Simulation summary

ωB97M-V/SMD//B3LYP-D4 gives the third transition state in the aqueous cleavage of the Zr-O bond of ZrF3-OSi(OH)3 (a cluster model of a silicate of Zr) by HF with H3O⁺ (3 further explicit waters, etchant at 1 mol/L, its parts already together, a path on which the metal first binds the new group; at this point: H transfer) a Wiberg bond order (WBO) of the zirconium–oxygen bond to the leaving group of 0.40, an IAO-derived charge of the zirconium center of 1.92 e and a leaving-oxygen IAO charge of -0.94 e.

HSE06 hybrid DFT predicts that interstitial O in amorphous In-Ga-Zn-O with an In:Ga:Zn atomic ratio of 1:3:2 (at a site where it rests at charge 0 as a peroxide ion, with O bonded to Ga at 1.94 Å, Ga at 2.12 Å, and O bonded to Zn at 2.02 Å, Ga at 2.16 Å, Zn at 2.19 Å, Fermi level at the conduction band minimum, against ½O2) (remark: a learned potential made the glass; not checked against measurements, and a related check on crystals missed; a single hole may be bound too weakly; one site in one model; a lower form of another sort isn't counted) has a formation energy in charge state -1 of -0.48 eV.

dielectric-dependent range-separated hybrid r2SCAN predicts that a single Sn atom adsorbed on suspended single-layer black phosphorus has a most positive stable charge state of 1 e and a lower limit of the stable charge-state range of 0.00 e.

rev-vdW-DF2 predicts that an ordered monolayer of the thiol C12H10S (R-SH → RS* + H*, R = biphenyl-4-yl, H* on a surface anion) on bare (10-10) surface of AlN (grafting density 4.32 molecules/nm², 2 per simulation cell) has a ⟨N$_{bonds}$⟩ (molecule–surface) of 1.5 per molecule and a mean d(S_mol–Al_surf) of 2.41 Å.

r2SCAN+rVV10 gives wurtzite ZnO with Na on 16.7% of the cation sites and In on 16.7% of the cation sites (stress-free, one quasi-random Zn32Na8In8O48 cell, uniform polarization reversal through the layered hexagonal structure) an average volume per cation in the transition-state structure of 24.50 Å³, a (c/a)_TS of 1.320 and a calculated band gap (at the transition state) of 0.70 eV.

RPBE ΔSCF on r2SCAN+rVV10 geometries gives a C atom (bonded to 3 H and O; C-O 1.42 Å; one of 2 alike) of intact adsorbed Al(OMe)3 on Cu(111) (clean surface) (adsorbed at a surface density of 1.14 × 10¹⁴ per cm²) (remark: not checked against measurements) a core-level C 1s binding-energy shift (relative to C bonded to 3 H and O in gaseous Al(OMe)3, after adding the adsorbate-free surface's work function) of -1.73 eV.

DFT (PBEsol) predicts that the band of the Hf-Cl stretch of Cl bonded to Hf (mixed with the antisymmetric Hf-O stretch of OH bonded to two Hf; one mode per cell) at the reacting site after the step O-H* + HfCl4 → O-HfCl3* + HCl on amorphous HfO$_{2}$ with a surface OH density of 6.7 nm⁻² (cell covering 1.2 square nanometres) (remark: such values missed their lab check in r2SCAN+rVV10; one small patch, and a learned potential made the glass; the product may have lower forms; less sure, as it couples to atoms that were held) has a harmonic frequency of 370 1/cm.

TASK on r2SCAN+rVV10 geometries predicts that 2H-WS2 (P63/mmc) with N on 1% of the S sites (3.7×10²⁰ cm⁻³) (bulk layered crystal, periodic array of neutral dopants, at the undoped r2SCAN+rVV10 lattice, no spin-orbit coupling) (remark: not checked against measurements) has a height of the valence-band maximum (VBM) above the Fermi energy of 0.200 eV and an E$_{C}$ − E$_{F}$ of 1.491 eV.

r2SCAN with HSE06 band edges gives an Y atom occupying a Mg lattice site in ZnMgO$_{2}$ in Pmc2$_{1}$ (atomically ordered alloy, growth limit most favourable to defect formation, yttrium and magnesium chemical potentials of -4.76 and -2.66 eV, respectively, measured from the elements) (remark: the host itself is unstable; the chemical potentials are unsure; not checked against measurements) a charge-state +1 formation energy (E$_{F}$ at the VB maximum) of -2.18 eV and a defect formation energy at mid-gap of -0.25 eV.

r2SCAN+rVV10 gives the reaction Te-O + H2O → Te-OH + H-O of one molecule with one Te-O bond in amorphous TeO2 (at one 2.13 Å bond picked for a low transition state, with the attacked Te bonded to 4 O, and the leaving O to 2 Te at an angle of 112° to the bond) (remark: a learned potential made the glass; a higher saddle may lie on the way) a zero-point vibrational energy (ZPVE) correction to the saddle-point energy relative to the free molecule and the gas-free glass of 0.00 eV.

PBEsol on HSE06 geometries gives a La atom occupying a Hf lattice site paired with an Y atom occupying a Hf lattice site in ZrHfO$_{4}$ in Pc (polar orthorhombic phase, Hf and Zr in alternate (001) planes, charge -1, spin 1/2, about C1 symmetry, nucleus: O with 1 Zr at 2.07 Å, 1 O at 2.13 Å, 1 Y at 2.22 Å and 1 La at 2.29 Å, with the most spin) (remark: this charge is never the stable one) a ¹⁷O isotropic hyperfine coupling constant of -36.6 MHz, an anisotropic ¹⁷O hyperfine coupling constant b (A∥ = a + 2b) of -70.8 MHz, a ¹⁷O quadrupolar coupling constant C$_{Q}$ of -7.24 MHz and a N↑ − N↓ in the atom's Voronoi cell of 0.448 electrons.

PBEsol on r2SCAN geometries gives Mo diffusing by the vacancy mechanism in AlOs in Pm-3m (replacing aluminum, with an aluminum-site vacancy as its partner) (remark: the same calculation in r2SCAN missed its lab check) a diffusion activation energy at constant vacancy concentration of 4.89 eV.

HSE06 on r2SCAN geometries gives a Ga atom (neighbours O at 1.86, 1.90 and 1.91 Å; H at 1.54 Å; nearest metal Zn at 3.09 Å; 1.54 Å from the defect) at interstitial H (charge -1; as H on metal; nearest metals Ga at 1.5 Å, Ga at 2.7 Å, Ga at 2.8 Å, Ga at 3.2 Å and Zn at 3.4 Å) in amorphous Ga-Zn-O with Ga:Zn = 5:1 (remark: such values missed their lab check; a learned potential made the glass; usually not the lowest form at this charge) a C_Q (e²qQ/h) of ⁷¹Ga of -28.5 MHz and an asymmetry η$_{Q}$ of the quadrupole coupling tensor of 0.46.

LC-ωPBE-D3(BJ)/SMD//B3LYP-D4 predicts that Si-O bond breaking by OH⁻(aq) in SiO$_{2}$ modeled as a SiF$_{3}$-OSiH$_{3}$ cluster (6 additional explicit H₂O, etchant at 1 mol L⁻¹, associative reaction path) (remark: this method missed its lab check) has a ΔG‡(25 °C, largest rise from reactants or any earlier minimum) of 47.2 kJ mol⁻¹ and a base-10 logarithm of the per-bond Eyring rate in s⁻¹ at 25 °C and an etchant concentration of 1 mol L⁻¹ of 4.5.

HSE06 (relaxed in HSE06) gives interstitial O in amorphous In-Ga-Zn-O with an In:Ga:Zn atomic ratio of 10:1:1 (at a site where it rests at charge 0 as a peroxide ion, with O bonded to Ga at 1.86 Å, In at 2.40 Å, and O bonded to Zn at 2.19 Å, In at 2.20 Å, In at 2.22 Å, Fermi level at the conduction band minimum, against ½O2) (remark: a learned potential made the glass; not checked against measurements, and a related check on crystals missed; one site in one model; a lower form exists) a formation energy in charge state -2 of -0.90 eV.

LAK on r2SCAN geometries predicts that InP (F-43m) with Ca replacing 1.56% of the In atoms (3.1×10²⁰ cm⁻³) (periodically repeated neutral impurity, at the pure host's r2SCAN+rVV10 lattice constants, SOC not included) (remark: not checked against measurements) has a cell volume times rms matrix element of the dopant potential between valence states separated by 0.46 Å⁻¹ and lying 0.16 eV from the band edge of 28 eV Å³.

harmonic transition-state theory on optB88-vdW//rev-vdW-DF2 predicts that the reaction Ir(acac)(CO)2* → Ir(CO)2* + acac* on Ir(211) precovered with 4.4 Al per nm² (1.82 nm² cell, acac: acetylacetonate) (remark: the same calculation in rev-vdW-DF2 missed its lab check on clean surfaces' barriers; an adsorbed state may be short-lived; no saddle, as the path falls straight to the products; may be too fast, as any rise to the separated fragments isn't counted) has a log10 of the forward rate constant in s⁻¹ at 200 °C of 10.7, a log10 of the forward rate constant in s⁻¹ at 300 °C of 10.8 and a log10 of the forward rate constant in s⁻¹ at 400 °C of 10.9.

r2SCAN meta-GGA predicts that an extra W atom in amorphous Ta3N5 (charge +6, mean over cells' lowest sites) (remark: this method missed its lab check; a learned potential made the glass) has a shortest interatomic distance from W of 1.87 Å.

LAK on r2SCAN geometries predicts that a Zn atom (neighbours O at 1.86, 1.96 and 2.04 Å; nearest metal Ga at 2.76 Å; 2.26 Å from the defect) at an O vacancy with one H 2.6 Å away (charge 0; as H on metal; the missing O was bonded to 1 Ga and 3 Zn; the metals nearest to the vacant site are Ga at 2.0 Å, Zn at 2.3 Å, Zn at 2.6 Å, Zn at 2.8 Å and Zn at 3.3 Å) in low-density amorphous InGaZnO$_{4}$ (5.53 g/cm³) (remark: a learned potential made the glass; the structure isn't a minimum in HSE06; it may ionize in a larger cell; this form is never the stable one in HSE06) has an integrated s spin density within the atom's PAW sphere of 0.029 electrons, a p-electron spin moment of the atom within its PAW sphere of 0.025 electrons and a local d spin magnetization in the PAW sphere of 0.007 electrons.

r2SCAN+rVV10 gives antipolar o-ZrO$_{2}$ (Pbca) doped with 3.12 cat.% Al and with H on 1.56% of the anion sites (unstressed, disorder represented by a single Zr$_{31}$AlO$_{63}$H quasirandom cell) a V per cation of 33.36 Å³.

PBEsol on HSE06 geometries gives a Cr atom occupying a Zr lattice site in monoclinic ZrO$_{2}$ (charge -2, spin 2, about C1 symmetry, nucleus: O with 3 Zr at 2.06 to 2.15 Å, 3.32 Å from the atom with the most spin) a ¹⁷O isotropic hyperfine coupling constant of -1.33 MHz, an anisotropic ¹⁷O hyperfine coupling constant b (A∥ = a + 2b) of -0.54 MHz, a ¹⁷O quadrupolar coupling constant C$_{Q}$ of -0.51 MHz and a N↑ − N↓ in the atom's Voronoi cell of 0.018 electrons.

r2SCAN on r2SCAN+rVV10 geometries gives the reaction Sn-O + CH3OH → Sn-OCH3 + H-O of one molecule with one Sn-O bond in amorphous SnO2 (at one 2.09 Å bond picked for a low product, with the attacked Sn bonded to 6 O, and the leaving O to 3 Sn at angles of 106° and 124° to the bond) (remark: barely checked against measurements; a learned potential made the glass; other bonds change too; probably about 0.2 eV too low, to judge by coupled cluster on molecules; the search is unsure in glasses with a metal; includes the molecule's move from another atom, where it may react more easily; a higher saddle may lie on the way) a reaction barrier measured from the molecule's most stable state beside the bond of 1.15 eV.

LAK on r2SCAN geometries predicts that an O atom (bonded to 2 Ga and 1 Zn; 3.86 Å from the defect) at interstitial H (charge -1; as H on metal; nearest metals Zn at 1.7 Å, Zn at 1.8 Å, Zn at 1.9 Å, Zn at 2.6 Å and Zn at 3.3 Å) in amorphous Ga-Zn-O with Ga:Zn = 1:2 (remark: such values missed their lab check; a learned potential made the glass; usually not the lowest form at this charge) has an oxygen-17 quadrupolar coupling C_Q of 4.37 MHz.

optB88-vdW//rev-vdW-DF2 predicts that the reaction CH3CH(CH3)NCCH3* → CH3C(CH3)NCCH3* + H* on Al-terminated Ni2Al3(10-11) (remark: the same calculation in rev-vdW-DF2 missed its lab check) has an activation barrier relative to the adsorbed reactant of 1.19 eV.

r2SCAN+rVV10 predicts that Ru substituted at Al sites of the NiAl(110)/graphene bilayer coincidence interface (minimum-energy site, area per solute 1.04 nm², surface cells matched 9:20, θ = 30°, ε$_{graphene}$ = 0.8% and -1.2%) (remark: an idealized interface, with no sites tried inside the graphene) has a shortest Ru–Ni interatomic distance involving the solute of 2.45 Å, a shortest Ru–Al interatomic distance involving the solute of 2.78 Å, a Ru solute charge from Bader analysis of -0.75 e, a Hirshfeld magnetic moment of the ruthenium solute of 0.00 Bohr magnetons and a Voronoi volume of the Ru solute of 12.0 Å³.

HSE06-D3(BJ)//r2SCAN+rVV10 predicts that the reaction YI2* + F* → Y vacancy + YFI2(g) at a top Y atom (originally bonded to 3 O and 3 F) on F-terminated bixbyite Y$_{2}$O$_{3}$(111) (3.1 F nm⁻²) (simulation cell with a 1.94 nm² cross-section parallel to the surface) (remark: not checked against measurements; a state may be metastable) has an E$_{des}$ of the etch product of 8.78 eV.

rev-vdW-DF2 predicts that oxygen adatom on Si-terminated TaSi$_{2}$(10-12) bearing 5.9 preadsorbed oxygen atoms per square nanometre (1.53 nm² of surface per periodic cell) (remark: this method missed its lab check on clean surfaces; the surface itself rearranges) has an E$_{f}$ (vs. H$_{2}$O(g), H$_{2}$(g)) of -1.74 eV and a change in adsorbate binding energy from the clean surface (positive = weakened, negative = strengthened) of -0.25 eV.

RPBE on r2SCAN geometries gives an Zr atom occupying an Ti site in amorphous TiB$_{2}$ (site-averaged) (remark: not checked against measurements; a learned potential made the glass) a substitutional energy with respect to bulk zirconium and bulk titanium of 0.38 eV.

HSE06 on r2SCAN geometries gives an O atom (neighbours Zn at 1.97 Å (which has 4 O), Zn at 2.05 Å (4 O), Zn at 2.07 Å (4 O), In at 2.18 Å (3 O); 2.74 Å from the defect) at an O vacancy with one H 2.7 Å away (charge 0; as H on metal; the missing O was bonded to 1 In and 2 Zn; the metals nearest to the vacant site are In at 1.7 Å, Zn at 2.2 Å, Zn at 2.5 Å, Zn at 2.6 Å and Zn at 3.1 Å) in amorphous In-Zn-O with In:Zn = 1:5 (remark: a learned potential made the glass; this form is never the stable one in HSE06) an integrated s spin density within the atom's PAW sphere of 0.004 electrons and a p-electron spin moment of the atom within its PAW sphere of 0.075 electrons.

rev-vdW-DF2 gives the band of the antisymmetric Hf-Cl stretch of Cl bonded to Hf (one mode per cell) at the reacting site before the step O-HfCl3* + tBuOH → O-HfCl2(OtBu)* + HCl (earlier: HfCl4 binds at O-H and loses Cl as HCl) on (101) surface of α-cristobalite SiO$_{2}$ with 4.9 Q³ silanols/nm² (cell covering 1.6 square nanometres) (remark: such values missed their lab check in r2SCAN+rVV10; less sure, as it couples to atoms that were held) a harmonic frequency of 348 1/cm.

HSE06 ΔSCF predicts that an O atom (bonded to 3 Hf at 2.02 to 2.15 Å; 0.5 Å from the defect's centre; 2.3 Å into the amorphous HfO2 from the interface) at an O vacancy (charge +2; 1.9 Å into the amorphous HfO2 from the interface) in a stack of a-HfO$_{2}$ on a-InGaZnO$_{4}$ (remark: atoms' shifts narrowly missed their lab check; one small model of the interface; includes a wider rearrangement of the stack; atoms move off their sites; the defect has rebonded away from its first site) has a XPS binding-energy shift of O 1s from the same atom's defect-free value of 1.13 eV.

r2SCAN meta-GGA gives layered hexagonal (held flat) AlN with Sr on 8.33% of the cation sites and Ge on 8.33% of the cation sites (stress-free, one quasi-random Al40Sr4Ge4N48 cell) (remark: not checked against measurements) an a lattice parameter of 3.378 Å and a c of 4.297 Å.